Computed values

r2SCAN+rVV10 predicts that ClF₆HgP (C2) has an average electron effective mass of 0.47 m_e. DFT-r2SCAN gives Cl₄F₂GeK₂ (C2/m) an average electron effective mass of 0.79 m_e.